tetragonal Ba2SrCa7Mg2 in I4mm was studied in r²SCAN, where its lattice parameter a equals 5.874 Å, its c equals 30.50 Å, its density equals 2.182 g cm⁻³ and its mean nearest-neighbor separation equals 3.742 Å. Within r²SCAN, rhombohedral Ga2Al5As4Sb3 in R3m is found to have a lattice parameter a of 4.163 Å, a c of 71.41 Å, a density of 4.366 g cm⁻³ and a mean nearest-neighbor separation of 2.510 Å. Ba5Te3SSe in Cm was studied in HSE, where its lattice parameter a equals 16.08 Å, its b lattice parameter equals 4.813 Å, its c equals 11.85 Å, its density equals 4.909 g cm⁻³, its mean nearest-neighbor separation equals 3.354 Å and its β (conventional cell) equals 119.5 deg. Within r²SCAN, Sr2N2Cl in C2/c (-2% biaxial strain in the (001) plane) is found to have a lattice parameter a of 14.36 Å, a b lattice parameter of 4.022 Å, a c of 6.872 Å, a density of 4.092 g cm⁻³, a mean nearest-neighbor separation of 2.069 Å and a minimum first-shell distance around N of 1.312 Å. Within r²SCAN, tetragonal Ta8Al in I4/mmm ((001) plane strained biaxially by -0.5%) is found to have a lattice parameter a of 9.631 Å, a c of 3.449 Å, a density of 15.31 g cm⁻³, a mean nearest-neighbor separation of 2.834 Å, a minimum first-shell distance around Al of 2.832 Å and a largest Al–ligand distance in the first coordination shell of 2.832 Å. monoclinic MgCd2STe2 in Cm was studied in r²SCAN, where its lattice parameter a equals 14.71 Å, its b lattice parameter equals 4.459 Å, its c equals 6.245 Å, its density equals 4.792 g cm⁻³, its mean nearest-neighbor separation equals 2.603 Å and its β (conventional cell) equals 114.9 deg. Within r²SCAN, rhombohedral VW2N3 in R32 is found to have a lattice parameter a of 4.893 Å, a c of 8.370 Å, a density of 13.22 g cm⁻³ and a mean nearest-neighbor separation of 2.133 Å. Within r²SCAN, MgLu2TiO6 in R-3 is found to have a lattice parameter a of 5.437 Å, a c of 13.37 Å, a density of 7.538 g cm⁻³ and a mean nearest-neighbor separation of 2.008 Å. Within HSE, trigonal Ac2O3 (actinium sesquioxide) in P-3m1 is found to have a lattice parameter a of 4.077 Å, a c of 6.320 Å, a density of 9.164 g cm⁻³, a mean nearest-neighbor separation of 2.528 Å, a minimum first-shell distance around O of 2.454 Å and a largest O–ligand distance in the first coordination shell of 2.822 Å. In the lab, it shows a = 4.07, c = 6.29 Å (hexagonal La2O3 type, X-ray diffraction) and a density of 9.19 g/cm³ (hexagonal, 293 K). Within r²SCAN, D022-Mn3Ga is found to have a lattice parameter a of 3.817 Å, a c of 7.312 Å, a density of 7.313 g cm⁻³, a mean nearest-neighbor separation of 2.643 Å, a minimum first-shell distance around Ga of 2.643 Å and a largest Ga–ligand distance in the first coordination shell of 2.699 Å. Experimentally, it has a = 3.91, c = 7.1 Å (tetragonal) and a density of 7184 kg/m³ (tetragonal, 300 K, from X-ray cell). Within r²SCAN, rhombohedral FrNS3 in R3m is found to have a lattice parameter a of 7.374 Å, a c of 9.705 Å, a density of 3.631 g cm⁻³ and a mean nearest-neighbor separation of 2.046 Å. Within r²SCAN, orthorhombic SnGe3O8 in Immm is found to have a lattice parameter a of 5.915 Å, a b lattice parameter of 6.321 Å, a c of 6.423 Å, a density of 6.424 g cm⁻³ and a mean nearest-neighbor separation of 1.898 Å.